According to r2SCAN+U+rVV10, monoclinic F6 Mn1 Sn2 in C2/c, #15 has a computed band gap of 3.2 eV.